tetragonal HfO₂ by PBEsol → total (electronic + ionic) dielectric constant 84 [measured: HfO2 (phase not stated): static permittivity = 25 (gate dielectric)]